First-principles data

1. LiBeAs (space group P4/nmm): GW (G0W0 from PBE) theoretical minimum direct energy gap 2.061 eV
2. SrV2Rh2 (space group Fddd): DFT-PBE atomic volume 20.4 Å³/atom
3. Ni3Al4 (space group C2/m), -1.2% equibiaxial strain in (100): DFT-PBE density of states N(E) averaged over approximately E_F ± 0.2 eV 0.481 states/eV per atom
4. BaSrNb2O6 (space group Fm-3m), under biaxial strain of +1.5% in the (001) plane, other dimensions fixed: CHGNet 0.3.0 (machine-learned potential) strain-induced change in total energy 6.663 meV atom⁻¹, avg. in-plane stress (+ = tension) 4.931 GPa
5. Al3As2Sb (space group I-4m2), +1.5% axial strain in the [001] direction: DFT (r2SCAN) electron band mass 0.33 m_e
6. NbLi (space group Pm-3m): RPBE theoretical energy band gap 0.00 eV
7. AlB2As3 (space group P3m1): rVV10 atomic volume 17.9 Å³/atom
8. Cu2InAlO4 (space group P-3m1): DFT-PBE electron band mass 0.53 m_e
9. Zn4S3Se (space group P3m1), pressure: 3 GPa: DFT-PBEsol lowest q = 0 optical phonon frequency ν_opt (minus sign if imaginary) 46.66 cm⁻¹
10. In3P2As (space group Cc), -0.5% axial strain in the [001] direction: GFN1-xTB (tight binding) strain-induced change in total energy 0.121 meV atom⁻¹, uniaxial tensile stress (negative in compression) -0.297 GPa
11. K2Li2AsBr (space group R3m): DFT-PBEsol atomic volume 32.6 Å³/atom
12. Co2Ni2GeSi3 (space group Pm): DFT-PBE (remark: doubtful: it includes the strain energy of another functional's geometry) formation energy from the elements -0.42 eV atom⁻¹